Calculated properties

m-HfO2; DFT-HSE06; interatomic distance r(Hf–O) to the 5th closest O atom: 2.15 angstrom; spring constant along the line from hafnium to the 5th closest oxygen atom: 3.6 eV/Å²; interatomic distance r(Hf–O) to the 6th closest O atom: 2.22 angstrom; spring constant along the line from hafnium to the 6th closest oxygen atom: -0.2 eV/Å²; interatomic distance r(Hf–O) to the 7th closest O atom: 2.23 angstrom; spring constant along the line from hafnium to the 7th closest oxygen atom: 1.0 eV/Å²